Simulation summary

| Compound | Space group | System | Method | Remark | ΔE_f [eV] |
|---|---|---|---|---|---|
| B8N3P4As | Pmm2 | neutral B-on-As antisite, 64-atom cell, from the pure elements | HSE | doubtful: it includes the strain energy of another functional's geometry | 0.65 |
| ZrNbNiP | P21/m | neutral Ni-on-Zr antisite, 32-atom cell, from the pure elements | r²SCAN | - | 2.86 |
| Mg4AuCu | I422 | neutral Au vacancy, 48-atom cell, from the pure elements | SOGGA | doubtful: it includes the strain energy of another functional's geometry | 2.05 |
| Ti3TaSn2 | P-3m1 | neutral Sn-on-Ta antisite, 54-atom cell, from the pure elements | GGA-PBEsol | - | 0.94 |
| Y8NSe3S3 | R-3m | neutral V_Se defect, pure-element reservoirs, 30-atom supercell | PET-MAD-S 1.6 (machine-learned potential) | - | 4.00 |
| HfTaB4 | P6/mmm | neutral Hf-on-Ta antisite, 54-atom cell, from the pure elements | r2SCAN+SOC | doubtful: it includes the strain energy of another functional's geometry | -1.21 |
| Y8Sb3PTe4 | R-3m | neutral Sb_Y defect (next to 3 Sb and 3 Te), pure-element reservoirs, 32-atom supercell | r2SCAN+D3(BJ)+SOC | doubtful: it includes the strain energy of another functional's geometry | 3.67 |
| Pt4GaSn | P4/mmm | neutral Pt-on-Ga antisite, 24-atom cell, from the pure elements | MACE-MPA-0 (machine-learned potential) | - | 2.63 |
| YZr5N6 | C2/m | neutral H_i defect, pure-element reservoirs, 36-atom supercell | SG4 | doubtful: it includes the strain energy of another functional's geometry | 1.18 |
| Ti2Ru3RhAl2 | Pmm2 | neutral V_Rh defect, pure-element reservoirs, 32-atom supercell | r2SCAN+rVV10 | - | 3.06 |
| Pt5PdGe2Si | Cm | neutral V_Pt defect (site 2 of 3), pure-element reservoirs, 27-atom supercell | N12 | doubtful: it includes the strain energy of another functional's geometry | 1.57 |
| Rb2AsOF5 | I4mm | neutral V_Rb defect, pure-element reservoirs, 36-atom supercell | r2SCAN+D3(BJ)-ATM | - | 5.99 |
| MgNi9Ge2 | P4/mmm | neutral V_Ge defect, pure-element reservoirs, 48-atom supercell | r²SCAN | - | 2.82 |
| Y5Ru2Au | Fmmm | neutral Ru vacancy (site 1 of 2), 32-atom cell, from the pure elements | HSE | doubtful: it includes the strain energy of another functional's geometry | 1.25 |
| Ga5Al3P5As3 | P1 | neutral F_i defect, pure-element reservoirs, 32-atom supercell | SevenNet-l3i5 (machine-learned potential) | - | -2.48 |
| Ag2CuAl2 | R3m | neutral Ag-on-Cu antisite, 35-atom cell, from the pure elements | r2SCAN+SOC | doubtful: it includes the strain energy of another functional's geometry | 0.05 |
| PdNi5PtGe4 | P3m1 | neutral V_Ni defect (next to 6 Ge, 4 Ni and 1 Pt), pure-element reservoirs, 33-atom supercell | r2SCAN+rVV10 | - | 0.75 |
| Rb2Ag2ZrSe2Te2 | C2 | neutral Se_i defect, pure-element reservoirs, 36-atom supercell | GGA-PBEsol | - | 0.50 |
| CsRhSe2 | R3m | neutral V_Se defect (site 1 of 2), pure-element reservoirs, 28-atom supercell | r²SCAN | - | 2.85 |
| cobalt cyanamide | P63/mmc | neutral V_Co defect, pure-element reservoirs, 32-atom supercell | r²SCAN | - | -0.76 |
| Y8Si5As | I-4 | neutral V_Si defect (site 1 of 2), pure-element reservoirs, 28-atom supercell | HSE | doubtful: it includes the strain energy of another functional's geometry | 2.78 |
| Nb3Fe7CoAl | P3m1 | neutral V_Nb defect (next to 3 Al, 3 Co, 9 Fe and 1 Nb), pure-element reservoirs, 36-atom supercell | r2SCAN+rVV10 | not the ground state; doubtful: it includes the strain energy of another functional's geometry | 3.63 |
| W2Se3Te | P-6m2 | neutral W vacancy (site 3 of 3), 36-atom cell, from the pure elements | r2SCAN+rVV10 | - | 5.01 |
| ZnNi2Se4 | I41/amd | neutral Zn_Ni defect, pure-element reservoirs, 28-atom supercell | LDA | doubtful: it includes the strain energy of another functional's geometry | -0.38 |